Simulation summary

Formula; Space group; System; Functional; Calculated largest spacing between adjacent energy levels near the Fermi level [eV]; Calculated gap between the highest occupied and lowest unoccupied levels [eV]
PbCd5Se6; R3; S on the Se site (S_Se) (site 2 of 4), 1 out of 24; r²SCAN; 0.883; 0.883